DFT results

We ran HISS on H_i in a-InGaZnO$_{4}$ (quench rate 3 K/ps) (E$_{F}$ at the CBM, referenced to ½H$_{2}$) (remark: a learned potential made the glass; not checked against measurements) and found that its root-mean-square deviation of the formation energy from its site average, charge +1 is 0.22 eV and its site-to-site standard deviation of the defect formation energy (q = -1, hydride only for q = -1) is 0.31 eV.